| Crystal | Space group | Theory | Remark | ΔE_mix vs. R3m BaCdPCl and R3m BaCdPBr [meV per atom] |
|---|---|---|---|---|
| Ba₄Cd₄P₄Br₃Cl | R3m, rhombohedral | HSE06+D3(BJ) | doubtful: it includes the strain energy of another functional's geometry | 1.268 |